DFT results

crystal & case & functional & remark & highest harmonic wavenumber of H [cm-1] & Bader charge of H [e] \\
\hline
V_OH defect (one H inside an O vacancy) in amorphous InGaZnO₄ & q = +1, d(H–In) = 1.87 Å, d(H–Zn) = 1.88, 2.23 Å, nearest H···O = 2.46 Å & r²SCAN & a learned potential made the glass; this method's wavenumbers just missed their lab check & 1392 & -0.45 \\